First-principles data

According to CHGNet 0.3.0 (machine-learned potential), ordered Ba0.5Sr0.5WO4 (I-4) has a shear modulus (VRH average) of 17.02 GPa, a polycrystalline Young's modulus (Hill) of 46.22 GPa, an ω_max(Γ) of the simulation cell of 862.3 cm⁻¹, a mixing enthalpy with respect to I41/a BaWO4 and I41/a SrWO4 of 6.673 meV per atom, a Poisson's ratio (Voigt–Reuss–Hill average) of 0.358 and a longitudinal sound speed in the polycrystalline material of 3.556 km s⁻¹.

At the r2SCAN meta-GGA level, Ca2MgNBi (P4/mmm) shows a shear modulus (VRH average) of 53.80 GPa, a polycrystalline Young's modulus (Hill) of 126.4 GPa, an elastic modulus C11 of 130.4 GPa, an elastic modulus C12 of 17.59 GPa, an elastic modulus C13 of 39.70 GPa and an elastic modulus C33 of 130.4 GPa.

At the PET-MAD-S 1.6 (machine-learned potential) level, ordered Rb3TeSe0.5S0.5 (P3) shows a shear modulus (VRH average) of 8.88 GPa, a polycrystalline Young's modulus (Hill) of 22.33 GPa, an elastic modulus C11 of 26.32 GPa, an elastic modulus C12 of 10.30 GPa, an elastic modulus C13 of 9.76 GPa and an elastic modulus C33 of 25.92 GPa.

According to r2SCAN meta-GGA, zinc-blende InN has a shear modulus (VRH average) of 55.28 GPa, a polycrystalline Young's modulus (Hill) of 146.5 GPa, an elastic modulus C11 of 178.6 GPa, an elastic modulus C12 of 120.0 GPa, an elastic modulus C44 of 84.40 GPa and an ω_max(Γ) of the simulation cell of 573.0 cm⁻¹.

At the DFT (PBEsol) level, ordered In0.25Ga0.5Al0.25P0.75Sb0.25 (Cm) shows a shear modulus (VRH average) of 37.95 GPa, a polycrystalline Young's modulus (Hill) of 96.39 GPa, an ω_max(Γ) of the simulation cell of 389.8 cm⁻¹, a mixing enthalpy with respect to R3m In3AlP3Sb and R3m Ga3AlP3Sb of 12.19 meV per atom, a Poisson's ratio (Voigt–Reuss–Hill average) of 0.270 and an estimated Vickers hardness (empirical correlation) of 5.731 GPa.

According to PET-OMAD-S (machine-learned potential), Be3HgS3Se (R3m) has a shear modulus (VRH average) of 41.07 GPa, a polycrystalline Young's modulus (Hill) of 104.2 GPa, an elastic modulus C11 of 122.6 GPa, an elastic modulus C12 of 41.77 GPa, an elastic modulus C13 of 43.88 GPa and an elastic modulus C33 of 184.2 GPa.

At the MEAM (force field) level, the Fe-Pd compound FePd (I4_1/amd) shows a shear modulus (VRH average) of 37.95 GPa, a polycrystalline Young's modulus (Hill) of 105.5 GPa, an elastic modulus C11 of 183.6 GPa, an elastic modulus C12 of 149.3 GPa, an elastic modulus C13 of 140.5 GPa and an elastic modulus C33 of 202.9 GPa.

At the DFT-LDA level, K3SH (Pm-3m) shows a shear modulus (VRH average) of 16.86 GPa, a polycrystalline Young's modulus (Hill) of 40.85 GPa, an elastic modulus C11 of 57.90 GPa, an elastic modulus C12 of 6.42 GPa and an elastic modulus C44 of 12.62 GPa.

At the MACE-MPA-0 (machine-learned potential) level, ZnLiPSe4 (I-4) shows a shear modulus (VRH average) of 10.32 GPa, a polycrystalline Young's modulus (Hill) of 26.85 GPa, an elastic modulus C11 of 36.41 GPa, an elastic modulus C12 of 11.72 GPa, an elastic modulus C13 of 18.99 GPa and an elastic modulus C33 of 30.56 GPa.

At the DFT (PBEsol) level, SrVF6 (strontium vanadium fluoride) (R-3m) shows a shear modulus (VRH average) of 13.88 GPa, a polycrystalline Young's modulus (Hill) of 38.83 GPa, an elastic modulus C11 of 85.32 GPa, an elastic modulus C12 of 63.77 GPa, an elastic modulus C13 of 38.43 GPa and an elastic modulus C33 of 121.9 GPa.

At the MACE-MPA-0 (machine-learned potential) level, the Ta-Ru-Zn-Ni compound TaRuZnNi (Pmmm) shows a shear modulus (VRH average) of 67.26 GPa, a polycrystalline Young's modulus (Hill) of 182.1 GPa, a Poisson's ratio (Voigt–Reuss–Hill average) of 0.354, a longitudinal sound speed in the polycrystalline material of 4.966 km s⁻¹, a shear sound speed (polycrystalline) of 2.363 km s⁻¹ and a Θ_D (elastic) of 328.4 K.

At the SevenNet-l3i5 (machine-learned potential) level, Sr2YAgTe4 (P2/m) shows a shear modulus (VRH average) of 13.79 GPa, a polycrystalline Young's modulus (Hill) of 36.90 GPa, a Poisson's ratio (Voigt–Reuss–Hill average) of 0.338, a longitudinal sound speed in the polycrystalline material of 3.201 km s⁻¹, a shear sound speed (polycrystalline) of 1.584 km s⁻¹ and a Θ_D (elastic) of 164.5 K.

At the DFT (PBEsol) level, Sr2YNbO6 (strontium yttrium niobium oxide) (C2/m) shows a shear modulus (VRH average) of 67.77 GPa, a polycrystalline Young's modulus (Hill) of 176.2 GPa, a Poisson's ratio (Voigt–Reuss–Hill average) of 0.300, a longitudinal sound speed in the polycrystalline material of 6.627 km s⁻¹ and a shear sound speed (polycrystalline) of 3.542 km s⁻¹.

According to PET-OMAD-S (machine-learned potential), Pb2ZnSnSe4 (lead zinc tin selenide) (P2/m) has a shear modulus (VRH average) of 21.01 GPa, a polycrystalline Young's modulus (Hill) of 55.84 GPa, a Poisson's ratio (Voigt–Reuss–Hill average) of 0.329, a longitudinal sound speed in the polycrystalline material of 3.304 km s⁻¹, a shear sound speed (polycrystalline) of 1.668 km s⁻¹ and a Θ_D (elastic) of 190.1 K.

At the PET-MAD-S 1.6+D3(BJ) (machine-learned potential) level, RaSrBr4 (radium strontium bromide) (R-3m) shows a shear modulus (VRH average) of 7.55 GPa, a polycrystalline Young's modulus (Hill) of 20.79 GPa, an elastic modulus C11 of 37.95 GPa, an elastic modulus C12 of 24.10 GPa, an elastic modulus C13 of 24.21 GPa and an elastic modulus C33 of 34.18 GPa.

According to DFT (PBEsol), InB3N4 (P-4m2) has a shear modulus (VRH average) of 189.2 GPa, a polycrystalline Young's modulus (Hill) of 466.8 GPa, an elastic modulus C11 of 624.0 GPa, an elastic modulus C12 of 65.29 GPa and an elastic modulus C13 of 163.9 GPa.